Relaxed structures from a DFT study of these cases:
- interstitial O in Ti3SiC2 (P63/mmc)
- a neutral C vacancy in Ti3SiC2 (P63/mmc)
- O trapped at a vacancy of C in Ti3SiC2 (P63/mmc)
- a neutral Si vacancy in Ti3SiC2 (P63/mmc)
- O trapped at a vacancy of Si in Ti3SiC2 (P63/mmc)
- a neutral Ti vacancy in Ti3SiC2 (P63/mmc); the lowest of the inequivalent Ti sites, reconstructed, with one Si atom moved from its own site to a site of Ti
- O trapped at a vacancy of Ti in Ti3SiC2 (P63/mmc); the lowest of the inequivalent Ti sites
- O migration by the interstitial mechanism in Ti3SiC2 (P63/mmc); at rest O takes a site of C and pushes that atom out

They can include metastable forms, forms that only their symmetry keeps from distorting, and reference structures, such as a clean host or a free molecule. Many lattices were held, and may come from another functional. Learned potentials proposed many of the starting structures, and made any amorphous part.

A supercell (63 C, 1 O, 32 Si and 96 Ti atoms), relaxed in r2SCAN:
192
Lattice="6.1402 -10.6352 0 -12.2805 0 0 0 0 -17.6722" pbc="T T T"
Ti -6.111 -10.618 -17.652
Ti 3.043 -10.619 -17.654
Ti -1.536 -2.693 -17.652
C -4.608 -9.75 -16.393
C 1.538 -9.751 -16.393
C 4.606 -9.756 -16.399
C -1.535 -9.75 -16.392
C -6.141 -7.09 -16.392
C -3.071 -7.09 -16.393
C 0 -7.09 -16.392
C 3.071 -7.091 -16.392
C -7.676 -4.431 -16.395
C -4.605 -4.431 -16.392
C -1.536 -4.429 -16.393
C 1.535 -4.431 -16.392
C -9.211 -1.773 -16.392
C -6.14 -1.773 -16.393
C -3.064 -1.769 -16.399
C -0.007 -1.769 -16.399
Ti -6.141 -8.86 -15.277
Ti -3.071 -8.865 -15.282
Ti 0.003 -8.865 -15.282
Ti 3.074 -8.861 -15.278
Ti -7.674 -6.203 -15.282
Ti -4.606 -6.204 -15.281
Ti -1.534 -6.203 -15.282
Ti 1.538 -6.204 -15.281
Ti -9.208 -3.547 -15.282
Ti -6.141 -3.547 -15.282
Ti -3.073 -3.546 -15.277
Ti 0.005 -3.546 -15.276
Ti -10.742 -0.891 -15.276
Ti -7.674 -0.889 -15.281
Ti -4.606 -0.891 -15.278
Ti -1.534 -0.887 -15.276
Si -7.674 -7.971 -13.252
Si -4.607 -7.974 -13.255
Si -1.538 -7.975 -13.258
Si 1.54 -7.975 -13.255
Si -9.208 -5.318 -13.254
Si -6.141 -5.317 -13.254
Si -3.073 -5.318 -13.255
Si 0.005 -5.317 -13.255
Si -10.741 -2.662 -13.252
Si -7.674 -2.662 -13.254
Si -4.609 -2.663 -13.252
Si -1.535 -2.66 -13.254
Si -9.209 -0.005 -13.255
Si -6.139 -0.006 -13.255
Si -3.068 -0.002 -13.254
Si 0 0 -13.254
Ti -6.14 -8.863 -11.23
Ti -3.07 -8.864 -11.23
Ti 0.001 -8.864 -11.231
Ti 3.071 -8.863 -11.229
Ti -7.675 -6.204 -11.226
Ti -4.605 -6.204 -11.228
Ti -1.535 -6.204 -11.23
Ti 1.536 -6.204 -11.228
Ti -9.209 -3.546 -11.226
Ti -6.141 -3.546 -11.226
Ti -3.07 -3.546 -11.229
Ti 0.001 -3.546 -11.23
Ti -10.745 -0.887 -11.23
Ti -7.675 -0.888 -11.228
Ti -4.605 -0.887 -11.229
Ti -1.534 -0.887 -11.23
C -4.605 -9.749 -10.119
C -1.535 -9.749 -10.119
C 1.535 -9.749 -10.119
C 4.605 -9.749 -10.119
C -6.141 -7.09 -10.117
C -3.07 -7.09 -10.119
C 0 -7.09 -10.119
C 3.07 -7.09 -10.116
C -7.676 -4.431 -10.115
C -4.606 -4.431 -10.117
C -1.535 -4.432 -10.119
C 1.535 -4.431 -10.117
C -9.21 -1.773 -10.117
C -6.141 -1.773 -10.116
C -3.071 -1.773 -10.119
C 0 -1.773 -10.119
Ti -4.606 -7.977 -8.836
Ti -1.536 -7.976 -8.838
Ti 1.535 -7.977 -8.835
Ti 4.605 -7.977 -8.834
Ti -6.141 -5.318 -8.832
Ti -3.071 -5.317 -8.836
Ti 0 -5.317 -8.835
Ti 3.07 -5.318 -8.832
Ti -7.676 -2.659 -8.832
Ti -4.605 -2.659 -8.834
Ti -1.535 -2.66 -8.837
Ti 1.535 -2.659 -8.834
Ti -9.211 0 -8.835
Ti -6.14 0 -8.835
Ti -3.071 0 -8.836
Ti 0 0 -8.837
C -6.141 -8.863 -7.554
C -3.072 -8.863 -7.555
C 0 -8.863 -7.555
C 3.07 -8.863 -7.553
C -4.606 -6.204 -7.554
C -1.536 -6.203 -7.555
C 1.535 -6.204 -7.553
C -3.07 -3.545 -7.554
C -0.001 -3.545 -7.553
C -10.747 -0.886 -7.553
C -7.676 -0.886 -7.553
C -4.605 -0.886 -7.553
C -1.536 -0.886 -7.558
C -7.676 -6.204 -7.55
C -9.211 -3.545 -7.55
C -6.14 -3.545 -7.55
Ti 4.604 -9.751 -6.445
Ti -4.607 -9.748 -6.439
Ti -1.536 -9.747 -6.445
Ti 1.534 -9.748 -6.439
Ti -6.141 -7.091 -6.44
Ti -3.071 -7.09 -6.445
Ti -0.002 -7.09 -6.445
Ti 3.069 -7.092 -6.44
Ti -7.676 -4.431 -6.437
Ti -4.605 -4.431 -6.44
Ti -1.537 -4.431 -6.439
Ti 1.532 -4.43 -6.439
Ti -9.213 -1.771 -6.439
Ti -6.14 -1.771 -6.44
Ti -3.069 -1.771 -6.445
Ti -0.004 -1.771 -6.445
Si -3.065 -10.63 -4.42
Si -0.009 -10.633 -4.42
Si -4.602 -7.968 -4.42
Si -1.538 -7.975 -4.419
Si 1.528 -7.969 -4.42
Si 4.609 -7.998 -4.416
Si -6.135 -5.321 -4.415
Si -3.076 -5.325 -4.42
Si -0.002 -5.325 -4.42
Si 3.066 -5.319 -4.416
Si -7.677 -2.654 -4.416
Si -4.585 -2.651 -4.416
Si -1.537 -2.655 -4.412
Si 1.513 -2.646 -4.416
Si -3.066 -0.003 -4.413
Si -0.006 0 -4.413
Ti -4.605 -9.746 -2.4
Ti -1.537 -9.748 -2.393
Ti 1.531 -9.747 -2.4
Ti 4.603 -9.744 -2.399
Ti -6.143 -7.096 -2.395
Ti -3.072 -7.09 -2.393
Ti -0.002 -7.09 -2.393
Ti 3.07 -7.096 -2.394
Ti -7.677 -4.431 -2.396
Ti -4.602 -4.426 -2.395
Ti -1.538 -4.434 -2.4
Ti 1.528 -4.426 -2.394
Ti -9.219 -1.769 -2.394
Ti -6.135 -1.77 -2.394
Ti -3.075 -1.774 -2.399
Ti 0 -1.773 -2.395
C -6.145 -8.876 -1.279
C -3.071 -8.863 -1.284
C 0 -8.863 -1.284
C 3.074 -8.876 -1.28
C -7.676 -6.206 -1.285
C -4.606 -6.203 -1.284
C -1.536 -6.203 -1.283
C 1.536 -6.203 -1.285
C -9.213 -3.544 -1.286
C -6.139 -3.544 -1.285
C -3.061 -3.535 -1.279
C -0.01 -3.535 -1.28
C -10.759 -0.883 -1.28
C -7.676 -0.887 -1.285
C -4.592 -0.884 -1.28
O -1.535 -0.886 -1.267
Ti -4.605 -7.975 -0.002
Ti -1.536 -7.976 -0.002
Ti 1.535 -7.975 -0.002
Ti 4.606 -7.977 -0.001
Ti -6.141 -5.318 -0.004
Ti -3.072 -5.319 -0.002
Ti 0.001 -5.319 -0.002
Ti 3.07 -5.317 -0.004
Ti -7.676 -2.659 -0.004
Ti -4.605 -2.659 -0.001
Ti 1.534 -2.659 -0.001
Ti -9.209 -0.001 -0.002
Ti -6.142 -0.001 -0.002

A supercell (64 C, 1 O, 31 Si and 96 Ti atoms), relaxed in r2SCAN:
192
Lattice="6.1402 -10.6352 0 -12.2805 0 0 0 0 -17.6722" pbc="T T T"
Ti 0 -10.633 -17.669
Ti -1.532 -7.975 -17.669
Ti 1.533 -7.975 -17.669
Ti -3.069 -5.318 -17.669
Ti 0 -5.32 -17.669
Ti 3.069 -5.318 -17.669
Ti 0 0 -17.656
C -4.605 -9.749 -16.393
C -1.536 -9.749 -16.39
C 1.536 -9.75 -16.389
C 4.605 -9.749 -16.395
C -6.14 -7.09 -16.39
C -3.07 -7.09 -16.391
C 0 -7.09 -16.393
C 3.071 -7.09 -16.389
C -7.675 -4.432 -16.39
C -4.604 -4.432 -16.391
C -1.535 -4.431 -16.391
C 1.535 -4.43 -16.39
C -9.21 -1.772 -16.39
C -6.139 -1.772 -16.39
C -3.07 -1.772 -16.39
C 0 -1.773 -16.393
Ti -6.14 -8.862 -15.278
Ti -3.071 -8.864 -15.282
Ti 0.001 -8.862 -15.274
Ti 3.072 -8.864 -15.281
Ti -7.674 -6.206 -15.28
Ti -4.604 -6.206 -15.281
Ti -1.533 -6.205 -15.275
Ti 1.535 -6.205 -15.274
Ti -9.21 -3.545 -15.28
Ti -6.138 -3.546 -15.279
Ti -3.068 -3.545 -15.281
Ti 0.001 -3.544 -15.282
Ti -10.744 -0.887 -15.278
Ti -7.675 -0.886 -15.28
Ti -4.603 -0.886 -15.28
Ti -1.535 -0.887 -15.278
Si 6.137 -10.633 -13.251
Si -7.669 -7.982 -13.252
Si -4.611 -7.979 -13.252
Si -1.54 -7.98 -13.254
Si 1.544 -7.981 -13.255
Si -9.208 -5.317 -13.255
Si -6.135 -5.322 -13.255
Si -3.072 -5.316 -13.255
Si 0.001 -5.311 -13.254
Si -7.674 -2.66 -13.256
Si -4.599 -2.661 -13.255
Si -1.536 -2.652 -13.252
Si 1.534 -2.655 -13.251
Si -9.214 -0.001 -13.251
Si -6.139 -0.002 -13.255
Si -3.062 -0.002 -13.252
Ti -6.14 -8.866 -11.22
Ti -3.073 -8.864 -11.225
Ti 0 -8.864 -11.229
Ti 3.074 -8.865 -11.225
Ti -7.672 -6.205 -11.229
Ti -4.606 -6.205 -11.228
Ti -1.537 -6.203 -11.229
Ti 1.536 -6.203 -11.229
Ti -9.209 -3.543 -11.227
Ti -6.138 -3.546 -11.226
Ti -3.07 -3.543 -11.228
Ti 0 -3.542 -11.225
Ti -10.748 -0.885 -11.22
Ti -7.676 -0.888 -11.227
Ti -4.602 -0.888 -11.229
Ti -1.532 -0.885 -11.22
C -1.536 -9.751 -10.118
C 1.535 -9.751 -10.118
C -4.606 -9.749 -10.109
C 4.606 -9.749 -10.108
C -6.14 -7.091 -10.111
C -3.072 -7.089 -10.118
C 0 -7.09 -10.125
C 3.072 -7.089 -10.118
C -7.674 -4.431 -10.118
C -4.606 -4.431 -10.117
C -1.537 -4.429 -10.118
C 1.536 -4.429 -10.118
C -9.212 -1.772 -10.112
C -6.14 -1.773 -10.118
C -3.069 -1.772 -10.111
C 0 -1.771 -10.109
Ti -7.675 -7.971 -8.836
Ti -4.607 -7.971 -8.835
Ti -1.534 -7.975 -8.842
Ti 1.533 -7.975 -8.842
Ti -9.209 -5.316 -8.84
Ti -6.141 -5.321 -8.829
Ti -3.072 -5.316 -8.84
Ti 0 -5.319 -8.842
Ti -10.74 -2.66 -8.835
Ti -7.677 -2.658 -8.83
Ti -4.603 -2.657 -8.829
Ti -1.541 -2.66 -8.835
Ti -9.206 -0.004 -8.836
Ti -6.14 -0.002 -8.84
Ti -3.075 -0.003 -8.836
Ti 0 0 -8.812
C -3.07 -8.862 -7.562
C -0.001 -8.86 -7.559
C 3.068 -8.862 -7.564
C -1.533 -6.205 -7.558
C 1.532 -6.205 -7.559
C -9.209 -3.542 -7.551
C -6.14 -3.545 -7.552
C 0 -3.545 -7.562
C -7.677 -0.888 -7.551
C -6.141 -8.869 -7.518
C -7.673 -6.205 -7.549
C -4.609 -6.205 -7.548
C -3.071 -3.541 -7.548
C -10.752 -0.882 -7.517
C -4.603 -0.888 -7.549
C -1.53 -0.883 -7.518
Ti -4.553 -9.718 -6.455
Ti -1.521 -9.748 -6.455
Ti 1.519 -9.747 -6.455
Ti 4.551 -9.718 -6.458
Ti -3.063 -7.078 -6.455
Ti 3.061 -7.077 -6.455
Ti -1.542 -4.443 -6.455
Ti 1.541 -4.444 -6.455
Ti -0.001 -1.832 -6.455
Ti -6.143 -7.103 -6.412
Ti 0 -7.09 -6.432
Ti -7.675 -4.43 -6.444
Ti -4.607 -4.43 -6.445
Ti -9.221 -1.766 -6.414
Ti -6.141 -1.773 -6.444
Ti -3.06 -1.764 -6.412
Si -3.04 -10.561 -4.43
Si 3.043 -10.543 -4.431
Si -4.528 -7.993 -4.43
Si -1.565 -7.992 -4.422
Si 1.567 -7.994 -4.422
Si 4.511 -7.999 -4.431
Si -9.182 -5.296 -4.42
Si -6.14 -5.336 -4.419
Si -3.099 -5.301 -4.422
Si -0.002 -5.284 -4.422
Si -1.483 -2.717 -4.43
Si 1.487 -2.721 -4.43
Si -7.694 -2.648 -4.419
Si -4.59 -2.65 -4.419
Si -6.144 -0.035 -4.42
O -0.004 0.001 -3.458
Ti -4.685 -9.795 -2.438
Ti 4.683 -9.794 -2.436
Ti -1.54 -9.745 -2.382
Ti 1.539 -9.745 -2.382
Ti -6.142 -7.08 -2.409
Ti -3.07 -7.096 -2.382
Ti 0 -7.09 -2.404
Ti 3.068 -7.096 -2.382
Ti -7.674 -4.429 -2.39
Ti -4.608 -4.429 -2.388
Ti -1.53 -4.428 -2.382
Ti 1.529 -4.429 -2.382
Ti -9.202 -1.777 -2.407
Ti -6.141 -1.775 -2.39
Ti -3.08 -1.776 -2.409
Ti 0 -1.681 -2.438
C -6.14 -8.852 -1.28
C -3.068 -8.86 -1.287
C 0 -8.859 -1.282
C 3.066 -8.86 -1.285
C -7.674 -6.207 -1.287
C -4.608 -6.207 -1.287
C -1.532 -6.205 -1.284
C 1.532 -6.205 -1.282
C -9.212 -3.542 -1.285
C -6.14 -3.545 -1.28
C -3.069 -3.541 -1.287
C -0.001 -3.548 -1.287
C -10.737 -0.891 -1.281
C -7.678 -0.886 -1.285
C -4.602 -0.886 -1.287
C -1.544 -0.891 -1.28
Ti -3.074 -10.632 -0.008
Ti 3.075 -10.631 -0.009
Ti -4.605 -7.982 -0.009
Ti 4.604 -7.982 -0.009
Ti -6.14 -5.319 0
Ti -7.676 -2.658 0.002
Ti -4.604 -2.658 0
Ti -1.53 -2.656 -0.009
Ti 1.53 -2.657 -0.008

A supercell (64 C, 1 O, 32 Si and 95 Ti atoms), relaxed in r2SCAN:
192
Lattice="6.1402 -10.6352 0 -12.2805 0 0 0 0 -17.6722" pbc="T T T"
Ti -10.739 -2.66 -17.652
Ti -1.54 -2.659 -17.655
Ti -6.14 -10.628 -17.616
C -4.603 -9.746 -16.38
C -1.535 -9.748 -16.396
C 1.534 -9.748 -16.396
C 4.604 -9.746 -16.381
C -6.14 -7.088 -16.394
C -3.068 -7.089 -16.398
C 0 -7.084 -16.407
C 3.069 -7.089 -16.397
C -7.675 -4.432 -16.396
C -4.605 -4.432 -16.398
C -1.536 -4.43 -16.395
C 1.535 -4.429 -16.394
C -9.208 -1.774 -16.383
C -6.14 -1.771 -16.396
C -3.073 -1.775 -16.384
C 0 -1.772 -16.374
Ti -6.14 -8.854 -15.268
Ti -3.065 -8.859 -15.283
Ti 0.001 -8.857 -15.284
Ti 3.066 -8.86 -15.282
Ti -7.675 -6.204 -15.286
Ti -4.603 -6.204 -15.287
Ti -1.532 -6.205 -15.285
Ti 1.533 -6.204 -15.284
Ti -9.204 -3.55 -15.276
Ti -6.139 -3.547 -15.286
Ti -3.074 -3.55 -15.278
Ti 0 -3.549 -15.272
Ti -10.739 -0.887 -15.26
Ti -7.671 -0.884 -15.283
Ti -4.607 -0.884 -15.283
Ti -1.54 -0.887 -15.26
Si 0.001 -10.633 -13.256
Si -7.677 -7.971 -13.252
Si -4.602 -7.968 -13.252
Si -1.534 -7.977 -13.256
Si 1.539 -7.975 -13.257
Si -6.134 -5.319 -13.255
Si -3.071 -5.322 -13.255
Si 0.001 -5.321 -13.253
Si 3.07 -5.324 -13.255
Si -7.668 -2.66 -13.254
Si -4.604 -2.663 -13.253
Si -3.077 0 -13.25
Si -6.143 -10.625 -13.247
Si -3.058 -10.631 -13.249
Si -10.739 -2.668 -13.248
Si -1.545 -2.666 -13.249
Ti -6.139 -8.861 -11.226
Ti -3.068 -8.862 -11.224
Ti 0.001 -8.863 -11.225
Ti 3.07 -8.863 -11.225
Ti -7.673 -6.203 -11.225
Ti -4.605 -6.203 -11.225
Ti -1.536 -6.205 -11.224
Ti 1.536 -6.205 -11.223
Ti -9.207 -3.547 -11.225
Ti -6.138 -3.546 -11.22
Ti -3.073 -3.547 -11.225
Ti 0 -3.547 -11.226
Ti -10.744 -0.886 -11.227
Ti -7.673 -0.888 -11.224
Ti -4.605 -0.888 -11.224
Ti -1.536 -0.886 -11.228
C 1.534 -9.75 -10.113
C -4.604 -9.748 -10.116
C -1.533 -9.75 -10.113
C 4.605 -9.748 -10.115
C -6.14 -7.09 -10.111
C -3.07 -7.089 -10.113
C 0 -7.091 -10.116
C 3.071 -7.089 -10.113
C -7.674 -4.431 -10.112
C -4.606 -4.431 -10.11
C -1.537 -4.433 -10.114
C 1.537 -4.432 -10.115
C -9.209 -1.773 -10.114
C -6.139 -1.773 -10.111
C -3.071 -1.773 -10.111
C 0 -1.774 -10.118
Ti 6.14 -10.634 -8.831
Ti -7.675 -7.971 -8.838
Ti -4.605 -7.971 -8.838
Ti -1.533 -7.975 -8.833
Ti 1.533 -7.975 -8.833
Ti -9.209 -5.318 -8.833
Ti -6.14 -5.319 -8.826
Ti -3.071 -5.317 -8.832
Ti 0 -5.322 -8.836
Ti -10.737 -2.663 -8.843
Ti -7.677 -2.658 -8.824
Ti -4.602 -2.657 -8.823
Ti -1.543 -2.663 -8.842
Ti -9.204 -0.006 -8.838
Ti -6.14 0 -8.832
Ti -3.076 -0.005 -8.837
C -3.072 -8.864 -7.559
C 3.071 -8.863 -7.56
C 0 -3.551 -7.565
C -6.14 -8.868 -7.532
C 0 -8.86 -7.545
C -7.672 -6.206 -7.544
C -4.61 -6.206 -7.543
C -1.535 -6.204 -7.543
C 1.534 -6.204 -7.545
C -9.21 -3.542 -7.543
C -6.14 -3.545 -7.547
C -3.069 -3.541 -7.54
C -10.746 -0.883 -7.54
C -7.681 -0.891 -7.541
C -4.599 -0.889 -7.539
C -1.535 -0.883 -7.541
Ti -4.563 -9.728 -6.472
Ti 4.562 -9.727 -6.472
Ti 0 -1.821 -6.498
Ti -1.528 -9.753 -6.444
Ti 1.526 -9.752 -6.444
Ti -6.142 -7.105 -6.419
Ti -3.072 -7.083 -6.442
Ti 0 -7.087 -6.418
Ti 3.07 -7.082 -6.442
Ti -7.675 -4.431 -6.438
Ti -4.606 -4.43 -6.437
Ti -1.544 -4.439 -6.445
Ti 1.544 -4.439 -6.445
Ti -9.233 -1.767 -6.405
Ti -6.141 -1.774 -6.439
Ti -3.047 -1.763 -6.402
Si -3.099 -10.566 -4.428
Si 3.097 -10.543 -4.43
Si -4.564 -8.067 -4.424
Si 4.549 -8.068 -4.424
Si -1.575 -7.997 -4.42
Si 1.575 -7.997 -4.42
Si -9.176 -5.301 -4.42
Si -6.142 -5.344 -4.418
Si -3.101 -5.31 -4.421
Si -0.002 -5.25 -4.415
Si -7.686 -2.656 -4.42
Si -4.599 -2.653 -4.419
Si -1.343 -2.635 -4.428
Si 1.352 -2.634 -4.429
Si -6.148 -0.025 -4.418
O -0.005 -0.313 -3.281
Ti -4.679 -9.801 -2.419
Ti 4.676 -9.799 -2.417
Ti -1.547 -9.749 -2.39
Ti 1.545 -9.748 -2.39
Ti -6.142 -7.105 -2.417
Ti -3.077 -7.096 -2.395
Ti -0.001 -7.083 -2.415
Ti 3.074 -7.095 -2.394
Ti -7.674 -4.431 -2.395
Ti -4.607 -4.431 -2.396
Ti -1.526 -4.4 -2.401
Ti 1.525 -4.399 -2.401
Ti -9.222 -1.777 -2.409
Ti -6.141 -1.774 -2.393
Ti -3.06 -1.775 -2.412
Si -0.002 -1.637 -2.151
C -6.141 -8.865 -1.275
C -3.078 -8.872 -1.29
C -0.001 -8.858 -1.296
C 3.075 -8.871 -1.288
C -7.673 -6.21 -1.295
C -4.609 -6.21 -1.296
C -1.532 -6.191 -1.303
C 1.53 -6.191 -1.302
C -9.218 -3.536 -1.293
C -6.14 -3.546 -1.287
C -3.063 -3.535 -1.296
C 0 -3.467 -1.32
C -10.751 -0.904 -1.255
C -7.686 -0.888 -1.292
C -4.595 -0.888 -1.294
C -1.532 -0.904 -1.254
Ti 0 -10.633 -0.003
Ti -4.604 -7.982 -0.009
Ti -1.535 -7.974 -0.008
Ti 1.534 -7.974 -0.008
Ti 4.604 -7.982 -0.008
Ti -6.14 -5.322 -0.008
Ti -3.067 -5.317 -0.008
Ti 0 -5.305 -0.011
Ti 3.066 -5.317 -0.007
Ti -7.676 -2.658 -0.002
Ti -4.604 -2.658 -0.004
Ti -9.219 -0.003 -0.005
Ti -3.061 -0.002 -0.005

A supercell (64 C, 1 O, 32 Si and 95 Ti atoms), relaxed in r2SCAN:
192
Lattice="6.1402 -10.6352 0 -12.2805 0 0 0 0 -17.6722" pbc="T T T"
Ti -1.53 -7.98 -17.67
Ti 1.542 -7.98 -17.67
Ti -10.724 -2.669 -17.67
Ti -7.663 -2.665 -17.668
Ti -9.206 -0.011 -17.665
Ti -6.131 -0.001 -17.665
C -4.603 -9.754 -16.401
C -1.533 -9.753 -16.391
C 1.548 -9.753 -16.395
C 4.615 -9.754 -16.405
C -6.134 -7.094 -16.398
C -3.066 -7.092 -16.395
C 0.006 -7.086 -16.398
C 3.078 -7.094 -16.395
C -7.667 -4.436 -16.391
C -4.599 -4.435 -16.393
C -1.529 -4.43 -16.403
C 1.541 -4.431 -16.402
C -9.207 -1.776 -16.395
C -6.132 -1.775 -16.386
C -3.058 -1.775 -16.402
C 0.007 -1.776 -16.412
Ti -6.134 -8.866 -15.285
Ti -3.067 -8.867 -15.282
Ti 0.007 -8.862 -15.283
Ti 3.081 -8.867 -15.283
Ti -7.667 -6.208 -15.282
Ti -4.599 -6.208 -15.281
Ti -1.528 -6.204 -15.287
Ti 1.541 -6.205 -15.286
Ti -9.203 -3.551 -15.279
Ti -6.132 -3.55 -15.28
Ti -3.063 -3.548 -15.28
Ti 0.006 -3.544 -15.291
Ti -10.745 -0.891 -15.286
Ti -7.67 -0.889 -15.276
Ti -4.595 -0.889 -15.278
Ti -1.524 -0.891 -15.29
Si -7.664 -7.983 -13.254
Si -4.613 -7.982 -13.254
Si -1.541 -7.973 -13.257
Si 1.548 -7.969 -13.258
Si -6.138 -5.323 -13.254
Si -3.068 -5.315 -13.256
Si 0 -5.301 -13.255
Si 3.071 -5.32 -13.254
Si -7.678 -2.666 -13.253
Si -4.599 -2.665 -13.254
Si -1.526 -2.655 -13.254
Si 1.529 -2.66 -13.252
Si -9.228 -0.004 -13.253
Si -6.137 -0.004 -13.257
Si -3.05 -0.004 -13.255
Si -0.002 -0.001 -13.253
Ti -6.144 -8.864 -11.22
Ti -3.078 -8.864 -11.227
Ti -0.004 -8.858 -11.231
Ti 3.07 -8.86 -11.228
Ti -7.678 -6.202 -11.226
Ti -4.609 -6.204 -11.23
Ti -1.538 -6.199 -11.226
Ti 1.532 -6.197 -11.223
Ti -9.218 -3.543 -11.22
Ti -6.145 -3.546 -11.227
Ti -3.071 -3.542 -11.228
Ti -0.003 -3.539 -11.215
Ti -10.755 -0.887 -11.215
Ti -7.685 -0.887 -11.229
Ti -4.607 -0.886 -11.233
Ti -1.534 -0.885 -11.219
C -4.613 -9.75 -10.107
C -1.544 -9.749 -10.121
C 1.531 -9.745 -10.122
C 4.601 -9.747 -10.109
C -6.144 -7.088 -10.112
C -3.075 -7.087 -10.119
C -0.004 -7.085 -10.12
C 3.066 -7.084 -10.114
C -7.682 -4.429 -10.112
C -4.609 -4.43 -10.118
C -1.539 -4.428 -10.11
C 1.529 -4.426 -10.103
C -9.22 -1.772 -10.106
C -6.147 -1.771 -10.123
C -3.074 -1.77 -10.115
C -0.007 -1.77 -10.1
Ti -0.009 -10.631 -8.845
Ti 3.06 -10.634 -8.843
Ti -7.679 -7.967 -8.837
Ti -4.612 -7.971 -8.835
Ti -1.538 -7.975 -8.841
Ti 1.527 -7.969 -8.84
Ti -6.145 -5.315 -8.828
Ti -3.077 -5.316 -8.837
Ti -0.002 -5.312 -8.826
Ti 3.063 -5.311 -8.825
Ti -7.686 -2.657 -8.828
Ti -4.612 -2.657 -8.839
Ti -1.545 -2.655 -8.824
Ti 1.526 -2.654 -8.812
Ti -9.218 -0.006 -8.833
Ti -0.008 -0.003 -8.809
C -3.082 -8.869 -7.558
C -0.007 -8.857 -7.558
C 3.067 -8.858 -7.565
C -1.539 -6.212 -7.561
C -6.144 -3.545 -7.551
C -3.081 -3.54 -7.567
C -7.689 -0.884 -7.553
C -4.621 -0.878 -7.568
C -6.146 -8.859 -7.53
C -7.678 -6.2 -7.544
C -4.613 -6.2 -7.542
C 1.528 -6.194 -7.543
C -9.22 -3.534 -7.535
C -0.013 -3.518 -7.513
C -10.781 -0.894 -7.5
C -1.539 -0.887 -7.516
Ti -4.58 -9.73 -6.459
Ti 1.517 -9.743 -6.455
Ti 4.561 -9.722 -6.468
Ti -3.074 -7.089 -6.451
Ti -1.552 -4.456 -6.455
Ti -6.151 -1.767 -6.458
Ti -1.533 -9.751 -6.45
Ti -6.146 -7.092 -6.42
Ti -0.003 -7.087 -6.433
Ti 3.063 -7.081 -6.448
Ti -7.683 -4.423 -6.434
Ti -4.6 -4.419 -6.43
Ti 1.533 -4.419 -6.412
Ti -9.223 -1.758 -6.407
Ti -3.106 -1.75 -6.444
Ti -0.043 -1.796 -6.385
Si -2.112 -2.996 -4.45
Si -3.101 -10.55 -4.423
Si 3.103 -10.466 -4.434
Si -4.567 -8.082 -4.422
Si 4.567 -8.063 -4.427
Si -1.556 -8.009 -4.42
Si 1.56 -7.996 -4.42
Si -3.07 -5.394 -4.428
Si -9.18 -5.338 -4.424
Si -6.148 -5.321 -4.421
Si 0.056 -5.309 -4.411
Si -7.644 -2.663 -4.422
Si -4.69 -2.606 -4.429
Si -6.136 0 -4.422
Si -10.692 -2.62 -4.338
O 0.187 -1.634 -3.808
Ti -1.519 -9.753 -2.389
Ti 1.529 -9.75 -2.391
Ti -4.556 -9.738 -2.384
Ti 4.567 -9.719 -2.391
Ti -6.134 -7.105 -2.425
Ti -3.066 -7.095 -2.391
Ti 0.007 -7.097 -2.402
Ti 3.077 -7.089 -2.394
Ti -7.656 -4.439 -2.393
Ti -4.597 -4.43 -2.407
Ti -1.544 -4.45 -2.395
Ti 1.573 -4.438 -2.405
Ti -9.161 -1.779 -2.396
Ti -6.134 -1.772 -2.382
Ti -3.091 -1.768 -2.413
Si 0.024 -1.78 -2.125
C 0.009 -3.505 -1.366
C -1.486 -0.906 -1.393
C -6.133 -8.874 -1.316
C -3.07 -8.877 -1.279
C 0.007 -8.863 -1.279
C 3.082 -8.872 -1.279
C -7.663 -6.212 -1.293
C -4.603 -6.208 -1.299
C -1.528 -6.207 -1.288
C 1.543 -6.205 -1.29
C -6.127 -3.551 -1.284
C -9.191 -3.547 -1.284
C -3.067 -3.543 -1.28
C -10.758 -0.903 -1.346
C -7.663 -0.886 -1.275
C -4.597 -0.887 -1.28
Ti -6.131 -10.628 -0.013
Ti -7.665 -7.976 -0.003
Ti -4.602 -7.976 -0.004
Ti -9.2 -5.322 -0.003
Ti -6.131 -5.324 -0.007
Ti -3.067 -5.32 -0.004
Ti 0.009 -5.313 -0.01
Ti -4.597 -2.663 0
Ti -1.538 -2.668 -0.006
Ti -3.061 -0.008 0
